r2SCAN run on Ir₃Zr₄ in R3̄m finished: 450 nm reflectance = 40 %, 550 nm reflectance = 48 %, 633 nm reflectance = 52 %, 650 nm reflectance = 52 %
r²SCAN + SOC run on Cu₇TlS₄ in P4/n finished: VB spin splitting = 0.00 meV, α (VB spin splitting) = 0.00 eV Å, CB spin splitting = 0.00 meV, conduction-band spin-splitting coefficient α = 0.00 eV Å